Calculated properties

## C₄NbTa₄ (space group #87), C-site N (NC), 1/16 substitution
DFT (r2SCAN) results
cell parameter a: 6.987 Å
cell length c: 4.467 Å
mean dopant–neighbour distance over the 6 closest atoms: 2.224 Å
volumetric strain based on volume per atom: -0.362 %

## RuTa (space group #65)
DFT (r2SCAN) results
cell parameter a: 6.113 Å
unit cell dimension b: 6.793 Å
cell length c: 3.029 Å
mass per unit volume: 14.89 g/cm3
average nearest-neighbour interatomic distance: 2.702 Å
minimum nearest-neighbour distance: 2.702 Å
observed: RuTa (L1_0, P4/mmm): density = 14.83 g/cm³

## CoGe₂RuY (space group #119)
DFT (r2SCAN) results
cell parameter a: 4.074 Å
cell length c: 10.02 Å

## CaNi₃O₄ (space group #223), O-site P (PO), 1/16 substitution
DFT (r2SCAN) results
cell parameter a: 5.471 Å
mean dopant–neighbour distance over the 3 closest atoms: 2.061 Å
volumetric strain based on volume per atom: 4.158 %

## BiCGeSc₄ (space group #11)
DFT (r2SCAN) results
cell parameter a: 6.249 Å
unit cell dimension b: 6.263 Å
cell length c: 7.940 Å

## delafossite CuO₂Sc (space group #166), Sc-site Ag (AgSc), 25% Ag-doped
DFT (r2SCAN) results
cell parameter a: 3.241 Å
cell length c: 17.25 Å
mean dopant–neighbour distance over the 6 closest atoms: 2.273 Å
volumetric strain based on volume per atom: 1.957 %

## rock-salt PSc (space group #225), P-site Se (SeP), 1/27 substitution
DFT (r2SCAN) results
cell parameter a: 5.324 Å
mean dopant–neighbour distance over the 6 closest atoms: 2.741 Å
volumetric strain based on volume per atom: 0.344 %

## Ag₅O₄PSe (space group #129)
DFT (r2SCAN) results
cell parameter a: 6.873 Å
cell length c: 7.286 Å

## CaIn₂Pd₄Sr (space group #187)
DFT (r2SCAN) results
cell parameter a: 4.602 Å
cell length c: 9.615 Å

## Ca2YO3 (space group C2/m)
DFT (r2SCAN) results
cell parameter a: 5.844 Å
unit cell dimension b: 3.372 Å
cell length c: 8.358 Å
mass per unit volume: 4.377 g/cm3
average nearest-neighbour interatomic distance: 2.386 Å
mean Ca–neighbor distance (6 nearest neighbors): 2.397 Å

## tetragonal perovskite HfO₃Sr, Hf-site Lu (LuHf), 1/6 substitution
DFT (r2SCAN) results
cell parameter a: 5.754 Å
cell length c: 8.363 Å
mean dopant–neighbour distance over the 6 closest atoms: 2.162 Å
volumetric strain based on volume per atom: 1.213 %

## CaPd₄Sn₂Sr (space group #187), Ca-site Na (NaCa), 1/4 substitution
DFT (r2SCAN) results
cell parameter a: 4.585 Å
cell length c: 9.754 Å
mean dopant–neighbour distance over the 14 closest atoms: 3.253 Å
volumetric strain based on volume per atom: -0.633 %

## Ba₂O₂SeTeZn₂ (space group #156), Se-site As (AsSe), 1/4 substitution
DFT (r2SCAN) results
cell parameter a: 4.234 Å
cell length c: 12.63 Å
mean dopant–neighbour distance over the 3 closest atoms: 2.491 Å
volumetric strain based on volume per atom: 0.239 %

## Zr3Zn3N (space group Fd-3m), Ga substituting for Zn (12-fold site), 1 in 12
DFT (r2SCAN) results
cell parameter a: 12.09 Å
mean dopant–neighbour distance over the 12 closest atoms: 2.853 Å
volumetric strain based on volume per atom: 0.201 %

## Se₅Ti₃ (space group #2), Se-site I (ISe) (site 3 of 5), 1/20 substitution
DFT (r2SCAN) results
cell parameter a: 6.271 Å
unit cell dimension b: 7.153 Å
cell length c: 8.691 Å
mean dopant–neighbour distance over the 4 closest atoms: 2.879 Å
volumetric strain based on volume per atom: 2.196 %

## Pt₂Se₅Ta₂Te₃ (space group #156)
r2SCAN+D3(BJ) results
cell parameter a: 3.694 Å
cell length c: 24.38 Å